DFT results

rev-vdW-DF2 predicts that a single Ga adatom on Si(111), with one H on each top Si atom (remark: the same calculation in r2SCAN+rVV10 missed its lab check on metal adatoms) has an E_ad, free-atom reference (negative for exothermic adsorption) of -0.870 eV.
transition-state theory on RPBE//r2SCAN+rVV10 predicts that the etch step (*O)2Si(OH)2 + HF(g) → (*O)SiF(OH)2 + *OH (HF breaking the Si-O back bond) on amorphous SiO2 with 4.1 OH per nm² (at a site where one Si atom starts bonded to O at 1.60, O at 1.63, O at 1.64, O at 1.64 Å, 1.45 nm² cell) (remark: r2SCAN+rVV10 missed its lab check on barriers; one patch of a glass that a learned potential made; one site of one small amorphous model; the surface is metastable, as it has a lower form) has a base-10 logarithm of the forward rate constant in s⁻¹ at 25 °C, with the adsorbed state as the initial state of -11.4, a base-10 logarithm of the forward rate constant in s⁻¹ at 250 °C, with the adsorbed state as the initial state of -1.2 and a base-10 logarithm of the forward rate constant in s⁻¹ at 600 °C, with the adsorbed state as the initial state of 4.3.